DFT results

At the PBEsol level, GaIn2As2Sb (space group I-4m2) shows a formation energy of -0.14 eV per atom. At the LDA level, NaP3 (space group R-3m) shows a formation energy of 0.37 eV per atom. At the r2SCAN+D3(BJ) level, tetragonal SrSnP (space group P4/nmm) (remark: doubtful: it includes the strain energy of another functional's geometry) shows a formation energy of -0.89 eV per atom. At the PET-OMAD-S (machine-learned potential) level, rhombohedral GaBP2 (space group R3m) shows a formation energy of -0.18 eV per atom. According to LDA+SOC, tetragonal NbMo5Pt2 (space group P-4m2) (remark: doubtful: it includes the strain energy of another functional's geometry) has a formation energy of -0.16 eV per atom. According to PBE, cubic RbKTe (space group F-43m) has a formation energy of -1.01 eV per atom. According to MACE-MPA-0 (machine-learned potential), rhombohedral Ni3Y2S2 (space group R-3m) has a formation energy of -0.76 eV per atom. According to r²SCAN, InCu2Sb (space group P-6m2) has a formation energy of -0.04 eV per atom. At the r²SCAN level, beta-cristobalite silicon dioxide (space group I-42d) (remark: doubtful: it includes the strain energy of another functional's geometry) shows a formation energy of -3.05 eV per atom. Experimentally, SiO2 (alpha quartz, P3121) has a formation enthalpy of -910.94 kJ/mol, or -3.1471 eV/atom. According to r²SCAN, fluorite-type PtIn2 has a formation energy of -0.61 eV per atom. At the LDA level, rhombohedral InBNAs (space group R3m) (remark: doubtful: it includes the strain energy of another functional's geometry) shows a formation energy of -0.24 eV per atom. At the LDA level, half-Heusler TiNiGe (space group F-43m) shows a formation energy of -0.79 eV per atom. At the LDA level, CuAu-ordered GaAlN2 (space group P-4m2) (remark: doubtful: it includes the strain energy of another functional's geometry) shows a formation energy of -1.28 eV per atom. At the PBEsol level, thallium indium disulfide-III shows a formation energy of -0.54 eV per atom. According to r²SCAN, trigonal HfNbCN (space group P3m1) has a formation energy of -1.21 eV per atom. At the PBEsol level, cubic Ga3BP4 (space group P-43m) shows a formation energy of -0.28 eV per atom.